Simulation summary

Task: estimate the GGA-PBEsol result for Fe3Co2Pt (P-3m1, No. 164).
Answer: V/N 12 Å³/atom